* Bi2Te5 (C2/m): rVV10 (remark: without LO-TO splitting) top zone-centre optical mode 134 1/cm
* Rb2ZnF4 (I4/mmm), on the lattice of Rb2CdF4: DFT-PBEsol (remark: doubtful: two programs disagree under PBEsol; without LO-TO splitting) top zone-centre optical mode 412 1/cm